First-principles data

Within r2SCAN, Sc4RuFe (space group I422) (at 4 GPa) is found to have a bulk elastic modulus of 110 GPa.